First-principles data

1. Y-doped polar orthorhombic HfO2 (Pca2₁) with Y on 12.5% of cation sites and charge-compensating vacancies on 3.12% of O sites, clamped to the polar phase's (001) plane at +2% biaxial strain, in its own lowest orientation, one quasi-random Hf28Y4O62 cell: HSE06 on r2SCAN+rVV10 geometries (remark: not checked against measurements) relative energy with respect to the ferroelectric Pca2_1 film -12.5 meV per formula unit